First-principles data

MGGAC gives B1 BaO (+4.5% shear strain between [001] and [110]) a theoretical band gap of 2.48 eV. In the lab, unstrained BaO (rocksalt, Fm-3m) shows a band gap of 4.0 eV. AM05 predicts that RuMo₂Ti (Immm, orthorhombic) has a theoretical band gap of 0.00 eV. SG4 predicts that ordered HgSe₀.₅Te₀.₅ (P3m1, trigonal) has a theoretical band gap of 0.00 eV. HSE06 predicts that CoMn (Pm3̄m, cubic) (+3.6% biaxial strain in the (110) plane) has a theoretical band gap of 0.00 eV. PBEsol predicts that Al₂NiCo (P4/mmm, tetragonal) has a theoretical band gap of 0.00 eV. MS1 predicts that AgSeF6 (Fm-3m) (on the lattice of AgTeF6) has a theoretical band gap of 0.00 eV. LDA predicts that PbAt2 (P63mc) has a theoretical band gap of 1.27 eV. HSE06 gives Be₄ZnSe₂Te₃ (I4̄m2, tetragonal) a theoretical band gap of 2.44 eV. LDA predicts that Zn₄AgAu₃ (R3̄m, rhombohedral) (+3.38% shear strain between [0001] and [11-20]) has a theoretical band gap of 0.00 eV. HSEsol gives CrMo₄ (P1̄, triclinic) a theoretical band gap of 0.00 eV. TM predicts that CuMgCa (P4/nmm, tetragonal) has a theoretical band gap of 0.00 eV. HSE06 predicts that Cu₅Pt₃ (R3̄m, rhombohedral) has a theoretical band gap of 0.00 eV. HSE12s predicts that Cu₂Nb₃ (I4/mmm, tetragonal) has a theoretical band gap of 0.00 eV. PBEsol predicts that CoCd₄ (I4/m, tetragonal) (+2.25% biaxial strain in the (001) plane, other dimensions held) has a theoretical band gap of 0.00 eV. HSEsol predicts that RuV₅Si₂ (P4̄m2, tetragonal) has a theoretical band gap of 0.00 eV. r2SCAN gives GaAlSrB₂O₇ (R3, rhombohedral) a theoretical band gap of 4.94 eV.